Crystal; Case; Method; Remark; (1+/0) donor level above the valence band [eV]; (1+/0) donor level below the conduction band [eV]
hexagonal GaN; Pd at the Ga position (Pd_Ga), total spin moment of 2 μB in the +1 charge state and 3 μB in the 0 charge state; r2SCAN meta-GGA; this method missed its lab check; 0.25; 2.11